Compound	Space group	Case	Theory	Frequency at 50% cumulative lattice thermal conductivity for 100 nm grains [cm^-1]	Frequency at 90% cumulative lattice thermal conductivity for 100 nm grains [cm^-1]
NiCoF4	Cmmm	temp. 600 K	r2SCAN+U	111	248
Mg2AlTaN4	Pmn21	at 600 K	r2SCAN meta-GGA	100	312
CuInGeSe4	I-4	temp. 600 K	r2SCAN+rVV10	37	65
SrNi2F8	C2	at 600 K	r2SCAN+U	61	375
ordered SrSe0.8S0.2	I4/mmm	temp. 300 K	r2SCAN+rVV10	82	131
Mn2CoGa	Imm2	at 600 K	r2SCAN meta-GGA	123	208
AgGaGeO4	I-4	temp. 600 K	r2SCAN meta-GGA	49	191
La2WO6	P2_12_12_1	temp. 300 K	r2SCAN meta-GGA	45	144
LaSiBO5 stillwellite	P3_1	temp. 300 K	r2SCAN meta-GGA	74	478
ordered Ba0.5Sr0.5BiO3	P2_1	temp. 300 K	r2SCAN meta-GGA	47	389
EuHfS3	Pnma	temp. 300 K	r2SCAN meta-GGA	58	134
PdIn6Ga2O8	Fm-3m	temp. 300 K	r2SCAN meta-GGA	71	143
MnScIrO6	P-31c	at 300 K	r2SCAN+U	92	259
BaTiOF4	Pbcm	temp. 300 K	r2SCAN meta-GGA	66	586
RbMgP	P4/nmm	at 300 K	r2SCAN+rVV10	64	236
ordered Hg0.75Zn0.25S	P-43m	temp. 300 K	r2SCAN+rVV10	40	214